DFT results

With GGA-PBEsol, we obtain for Co4NiCu (Cm, no. 8) (remark: doubtful: it includes the strain energy of another functional's geometry) an energy of mixing from Co5Cu and Ni5Cu in the Cm structure of -10.93 meV/atom.

With GGA-PBEsol, we obtain for CoNi4Cu (Cm, no. 8) (remark: doubtful: it includes the strain energy of another functional's geometry) an energy of mixing from Co5Cu and Ni5Cu in the Cm structure of -5.816 meV/atom.